Computed values

Compound & System & Functional & Remark & Adsorption energy (negative if bound) [eV] \\
\hline
tBuNH2 adsorbed on α-cristobalite SiO2(101) with 4.9 single silanols per nm² & molecularly adsorbed at 0.61 per nm² & ωB97M-V//r2SCAN+rVV10 & the same calculation in r2SCAN+rVV10 missed its lab check & -0.90 \\